DFT results

tetradymite (Bi<sub>2</sub>STe<sub>2</sub>) was studied in HSE06 + spin-orbit coupling, where its electron effective mass along the lightest direction equals 0.077 m_0, its conduction-band effective mass along the heaviest axis equals 0.72 m_0, its density of states effective mass for electrons equals 0.14 m_0, its effective density of states in the conduction band at room temperature equals 1.4e+18 cm⁻³, its effective mass (holes) equals 0.34 m_0 and its effective mass of holes m<sub>h</sub> along the lowest-mass direction equals 0.28 m_0.

AuLaS<sub>3</sub>Sr in P2<sub>1</sub>/m, #11 was studied in r2SCAN+rVV10, where its distance between the nearest gold and sulfur atoms equals 2.52 Å, its distance between the nearest lanthanum and sulfur atoms equals 2.86 Å and its distance between the nearest strontium and sulfur atoms equals 3.03 Å.

Within DFT (r2SCAN), LaYAgAu in F-43m is found to have a distance between the nearest lanthanum and silver atoms of 3.21 Å, a distance between the nearest lanthanum and gold atoms of 3.21 Å and a distance between the nearest yttrium and silver atoms of 3.21 Å.

C<sub>11</sub>H<sub>13</sub>N<sub>5</sub>O<sub>6</sub> in P-1, #2 was studied in r2SCAN+rVV10, where its volume equals 9.4 Å³/atom.